Simulation summary

interstitial H near the interface of Si3N4 on the polar faces of Al0.25Ga0.75N, within amorphous Si3N4, 0.1 Å from interface 2, where it meets the (000-1) nitrogen face of Al0.25Ga0.75N, attached to 1 N at charge +1 versus 1 Si at charge -1 | TASK (remark: one site in one model; a metastable level in HSE06; the H stays a proton, with its electrons on the stack's own atoms; the same calculation in HSE06 missed its lab check) | trap energy ET − EV for the +1/0 transition, with respect to the Al0.25Ga0.75N valence band: 3.57 eV | trap energy ET − EV for the 0/-1 transition, with respect to the Al0.25Ga0.75N valence band: 2.05 eV
N vacancy plus H close to the interface between Al2O3 and the (0001) face of Al0.25Ga0.75N, 1.5 Å from the Al2O3/Ga-face Al0.25Ga0.75N(0001) interface (interface 1), on the Al0.25Ga0.75N side | TASK (remark: one site in one model; a metastable level in HSE06; the passivant doesn't stay bonded at the defect; includes a wider rearrangement of the stack; its depth differs with its charge; the same calculation in HSE06 missed its lab check) | trap energy ET − EV for the +4/+3 transition, with respect to the Al0.25Ga0.75N valence band: 2.55 eV | trap energy ET − EV for the +3/+2 transition, with respect to the Al0.25Ga0.75N valence band: 0.95 eV | trap energy ET − EV for the +2/+1 transition, with respect to the Al0.25Ga0.75N valence band: 2.40 eV
interstitial O near the interface of SiO2 on the polar faces of Al0.25Ga0.75N, 0.3 Å into the amorphous SiO2 from interface 2, the N face, (000-1), of Al0.25Ga0.75N against SiO2, bonded to 1 Ga + 1 O + 1 Si at charge +2, bonded to 1 Ga + 1 Si at charge -2 | hybrid DFT (HSE06) (remark: one site in one model; one charge is only metastable; the defect moves or rebonds away from this site; this method missed its lab check) | trap energy ET − EV for the +2/+1 transition, with respect to the Al0.25Ga0.75N valence band: -0.34 eV | (+2/+1) charge transition level below the CBM of Al0.25Ga0.75N: 4.06 eV | thermodynamic charge-state transition energy (+2/+1) measured from the valence band top of amorphous SiO2: 0.51 eV | separation between the amorphous SiO2 conduction-band edge and the +2/+1 trap level, EC − Et: 6.96 eV